Calculated properties

[r2SCAN+rVV10] adsorbate-free Si(001)-(2×1), reaction GeH3CH3(g) → GeH2CH3* + H* (dissociative adsorption) at facing atoms of two dimer rows (bare Si and bare Si), 2.36 nm² cell (remark: this method missed its lab check on barriers; a state with two lone dangling bonds may have a lower, spin-polarized form; the saddle may be that of another motion): activation barrier (from the adsorbed state) = 0.06 eV, transition-state energy (relative to the separated reactants) = -0.61 eV, reverse barrier = 1.67 eV
[DFT-PBEsol] diamond C(111):H surface (one H per top-layer C), band of the antisymmetric deformation of CH3 bonded to N (mixed with the umbrella of CH3 bonded to N; 12 modes per cell) at the reacting site after the step C-H* + Hf(NMe2)4 → C-Hf(NMe2)3* + HNMe2, 0.9 nm² cell (remark: not checked against measurements; the product may have lower forms): infrared intensity (per cell, field normal to the surface) = 17 km/mol
[r2SCAN+rVV10] bare Ru(0001), band of the rock of CH3 bonded to N (the 2nd highest in wavenumber of 3 such; one mode per cell) at the reacting site before the step NMe2* → MeN=CH2* + H* (earlier: NMe2 is adsorbed alone), 1.0 nm² cell (remark: not checked against measurements): infrared intensity (per cell, field normal to the surface) = 0.0 km/mol
[DFT-PBEsol] pristine Mo(110) slab, band of the bend of NH bonded to C and two Mo (the 2nd highest in wavenumber of 3 such; one mode per cell) at the reacting site after the step aniline → NHPh* + H* (aniline dissociates at a bond to H), 1.1 nm² cell (remark: such values missed their lab check in r2SCAN+rVV10; the product may have lower forms): harmonic wavenumber = 752 cm-1
[LAK on r2SCAN geometries] amorphous Ga-Zn oxide (Ga:Zn = 1:2), Ga atom (neighbours O at 1.85, 1.92, 1.94, 2.05 and 2.08 Å; nearest metal Ga at 2.79 Å; 5.01 Å from the defect) at an O vacancy holding one H (charge 0; as H on metal; the missing O was bonded to 4 Zn; nearest metals Zn at 1.5 Å, Zn at 1.6 Å, Zn at 1.8 Å, Zn at 2.4 Å and Zn at 3.5 Å) (remark: not checked against measurements; a learned potential made the glass; the isotropic part lacks core polarization; this form is never the stable one in HSE06): isotropic ⁶⁹Ga hyperfine coupling = 29.6 MHz, principal ⁶⁹Ga hyperfine value (smallest in size) = 27.2 MHz, principal ⁶⁹Ga hyperfine value (middle in size) = 27.7 MHz, principal ⁶⁹Ga hyperfine value (largest in size) = 33.8 MHz
[r2SCAN ΔSCF on r2SCAN+rVV10 geometries] hydroxylated hexagonal La₂O₃(0001) (10.0 OH/nm²), C atom (in C9H24N3Zr; bonded to 3 H and N; one of 3 alike) of the adsorbed product of the step O-H* + Zr(NEtMe)4 → O-Zr(NEtMe)3* + HNEtMe, coverage 0.83 per nm² (remark: not checked against measurements; one of several forms of this termination; the surface is metastable, as it has a lower form; the product may have lower forms): initial-state part of the C 1s shift (relative to C bonded to 3 H and N in gaseous Zr(NEtMe)4, a mean over 4 such atoms) = -0.67 eV
[G0W0@ωB97X-D3(BJ)//ωB97X-D3(BJ)] gaseous RhCp(C2Me2)(CO), name: (2-butyne)(carbonyl)(cyclopentadienyl)rhodium (remark: not checked against measurements): binding energy of occupied level 13 (counted from the highest, with levels of like energy grouped) = 14.7 eV, binding energy of occupied level 14 (counted from the highest, with levels of like energy grouped) = 14.9 eV, binding energy of occupied level 15 (counted from the highest, with levels of like energy grouped) = 15.0 eV, binding energy of occupied level 16 (counted from the highest, with levels of like energy grouped) = 15.2 eV, binding energy of occupied level 17 (counted from the highest, with levels of like energy grouped) = 16.1 eV, binding energy of occupied level 18 (counted from the highest, with levels of like energy grouped) = 17.6 eV
[r2SCAN ΔSCF] a-In-Ga-O (cation ratio In:Ga = 2:1), In atom (neighbours O at 2.04, 2.06, 2.09, 2.17 and 2.54 Å; nearest metal Ga at 3.10 Å; 2.18 Å from the defect) at an O vacancy (charge +2; the missing O was bonded to 4 In; nearest metals In at 2.1 Å, In at 2.2 Å, In at 2.4 Å, In at 2.7 Å and In at 3.2 Å) (remark: not checked against measurements; a learned potential made the glass; without the cell's charged background, about 0.2 eV higher per unit of positive charge): core-level In 3d binding-energy shift (relative to its element's mean in the defect-free film) = 0.33 eV
[LAK on r2SCAN geometries] a-Ga-Zn-O (cation ratio Ga:Zn = 1:5), Zn atom (bonded to 3 O; 2.91 Å from the defect) at interstitial H (charge +1; as a hydroxyl; nearest metals Zn at 2.4 Å, Zn at 2.5 Å, Zn at 2.6 Å, Zn at 2.6 Å and Ga at 2.8 Å) (remark: such values missed their lab check; a learned potential made the glass): quadrupole coupling C_Q of ⁶⁷Zn = 52.9 MHz
[TASK on r2SCAN+rVV10 geometries] 2H-WSe2 (P63/mmc) with Re on 3.12% of the W sites (5.0×10²⁰ cm⁻³), bulk layered crystal, periodic array of neutral dopants, at the undoped r2SCAN+rVV10 lattice, site symmetry mm2, no spin-orbit coupling (remark: not checked against measurements; another form is close in energy, and other methods may prefer it): theoretical mean energy of the majority-spin impurity band in the gap (above the valence band edge) = 0.93 eV, theoretical bottom of the majority-spin impurity band in the gap (above the valence band edge) = 0.86 eV, theoretical top of the majority-spin impurity band in the gap (above the valence band edge) = 0.99 eV, filling of the majority-spin impurity band in the gap = 100 %, share on Re of the majority-spin impurity band in the gap = 33 %, share on Re's neighbors of the majority-spin impurity band in the gap = 13 %
[PBEsol at r2SCAN's lattice] 4H-SiC, vanadium substituting for Si complexed with a C-on-Si antisite defect, 4H polytype, charge -1, C1 symmetry (remark: the defect has a further local mode, which wasn't calculated): mean distance from C to 2 C neighbours (for the defect's C, 96-site cell, one k-point) = 1.625 Å
[r2SCAN+rVV10] GaMe3 adsorbed on hydroxylated monoclinic ZrO2(001), with 7.5 bridging OH per nm², coverage 0.93 per nm², intact (remark: not checked against measurements): adsorption energy (negative if bound) = -1.14 eV
[r2SCAN with a full core hole] amorphous In₂O₃, O atom (neighbours In at 2.11 Å (which has 5 O), In at 2.18 Å (5 O), In at 2.27 Å (6 O), In at 2.27 Å (6 O); 2.71 Å from the defect) at an O vacancy (charge 0; the missing O was bonded to 4 In; nearest metals In at 2.0 Å, In at 2.1 Å, In at 2.3 Å, In at 2.8 Å and In at 3.4 Å), 1 eV broadening, energy scale calibrated to ZnO's measured peak (remark: such values missed their lab check; a learned potential made the glass; the structure isn't a minimum in HSE06; it may ionize in a larger cell): onset of the O K-edge absorption (where the cross-section reaches 0.25 Mb) = 531.39 eV, centroid of the O K-edge absorption (over 528 to 548 eV) = 537.98 eV, peak energy of the O K-edge absorption (1st of 3 peaks) = 533.7 eV, peak energy of the O K-edge absorption (2nd of 3 peaks) = 536.3 eV, peak energy of the O K-edge absorption (3rd of 3 peaks) = 539.2 eV
[LC-ωPBE-D3(BJ)/SMD//B3LYP-D4] splitting of Si(OSiH₃)(CH₃)₂–OSiH₃ (a cluster mimicking low-k organosilica) at the Si–O bond by F⁻ in water, 3 further explicit waters, etchant at 1 mol/L, associative path (remark: this method missed its lab check): Gibbs energy barrier at 25 °C (largest rise from the reactants or any minimum reached first) = 93.9 kJ/mol, log10 of the Eyring rate per bond in s⁻¹ (25 °C, 1 mol/L of etchant) = -3.7
[harmonic transition-state theory on r2SCAN+rVV10//rev-vdW-DF2] the reaction Cu(hfac)2* → Cu(CF3C(O)CC(CF3)O)(hfac)* + H* on Al-terminated θ-CuAl2(001) precovered with 1.6 CH3CH(CH2)CH3 per nm², 1.83 nm² cell, hfac: hexafluoroacetylacetonate (remark: the same calculation in rev-vdW-DF2 missed its lab check on clean surfaces' barriers; the surface itself rearranges; an adsorbed state may be short-lived; it may split as it lands; the layer has a lower arrangement that the search missed; the layer rearranges into a lower form than its reference; may be too fast, as any rise to the separated fragments isn't counted): log10 of the forward rate constant in s⁻¹ (200 °C) = -13.5, log10 of the forward rate constant in s⁻¹ (300 °C) = -8.9, log10 of the forward rate constant in s⁻¹ (400 °C) = -5.6
[HISS] a Si dangling bond (backed by three Si) near the interface of SiO2 on Si(001), 0.7 Å into the Si from interface 2, total charge 0, reaction: Si-H → bare Si + H in a nearby bond (remark: one path at one site in one model; the products have a lower arrangement; the same calculation in HSE06 missed its lab check): reverse barrier = 0.38 eV, reaction energy (final less initial state) = 2.20 eV
[rev-vdW-DF2] bare m-HfO₂(1̄11), band of the C-H stretch of CH3 bonded to Si (one mode per cell) at the reacting site after the step SiMe2(NMe2)2 → SiMe2(NMe2)* + NMe2*, 1.3 nm² cell (remark: the product may have lower forms): mean length of the stretching bonds = 1.104 Å
[DFT-HSE06] Pca2₁ Hf₀.₇₅Zr₀.₂₅O₂ with 12.5% Ga on cation sites, compensated by vacancies on 3.12% of O sites, stress-free, one quasi-random Hf21Zr7Ga4O62 cell, single domain, axis 1 the long one and 3 along the polarization as counted from fluorite (remark: not checked against measurements; the polar phase is strongly distorted): piezoelectric constant e33 = -1.34 C/m², piezoelectric constant e31 = -1.77 C/m², piezoelectric constant e32 = -1.41 C/m², piezoelectric constant e15 = -0.21 C/m², piezoelectric constant e24 = 0.45 C/m²
[DFT-HSE06] H_i defect in amorphous In-Ga-Zn oxide, cation ratio In:Ga:Zn = 2:1:3, 162-atom sample no. 5, Fermi level at the conduction band minimum, against ½H2 (remark: a learned potential made the glass; the activation energy is too high, to judge by measurements): lowest formation energy plus long-range migration barrier (charge +1) = 0.19 eV
[PBEsol on rescaled r2SCAN geometries] Cu [Fm3̄m], decohesion at a (100) layer of nickel atoms substituting for copper, 3.92 Ni per nm² or 1 per 4 primitive cells of the plane, neutral cell, cut between atomic planes 1.79 Å apart (remark: not checked against measurements): relaxed work of separation (both faces together) = 3.88 J/m²
[PBEsol on HSE06 geometries] MgO, F_O-B_Mg pair, charge +1, spin 1/2, about Cs symmetry, nucleus: Mg with 6 O at 2.04 to 2.11 Å and 1 B at 2.54 Å, 2.54 Å from the atom with the most spin, mean of 2 alike: quadrupole coupling eQVzz/h of ²⁵Mg = -1.05 MHz, net spin on the atom (in its Voronoi cell) = 0.008 electrons
[PBEsol ΔSCF on HSE06 geometries] SiO₂/Si₀.₇₅Ge₀.₂₅(001) strained to Si, O atom (bonded to 2 Si at 1.62 to 1.66 Å with an angle of 129°; 5.2 Å from the defect's centre; 0.8 Å into the amorphous SiO2 from the interface) at interstitial H (charge 0; spin moment 1 μB; 0.9 Å into the amorphous SiO2 from the interface) in a stack (remark: atoms' shifts narrowly missed their lab check; one small model of the interface; the alloy is an ordered stand-in; the mean of any spin-split line): core-level O 1s binding-energy shift (relative to the mean line inside the amorphous SiO2 without the defect) = -1.21 eV
[HISS + transition-state theory with r2SCAN prefactors] interstitial H in amorphous In-Ga-Zn oxide (In:Ga:Zn = 1:3:6), 154-atom sample no. 7 (remark: a learned potential made the glass; the activation energy is too high, to judge by measurements): log10 of the diffusivity's Arrhenius prefactor in cm²/s (charge +1, 100 to 400 °C) = -1.2
[r2SCAN ΔSCF] amorphous In-Ga-Zn oxide (In:Ga:Zn = 3:2:1), O atom (of a hydroxyl; neighbours Zn at 2.03 Å (which has 4 O), In at 2.23 Å (5 O), In at 2.24 Å (6 O); H at 0.969 Å; 0.97 Å from the defect) at interstitial H (charge +1; as a hydroxyl; nearest metals Zn at 2.3 Å, In at 2.4 Å, In at 2.6 Å, In at 2.7 Å and In at 3.5 Å) (remark: a learned potential made the glass; without the cell's charged background, about 0.2 eV higher per unit of positive charge): core-level O 1s binding-energy shift (relative to its element's mean in the defect-free film) = 1.56 eV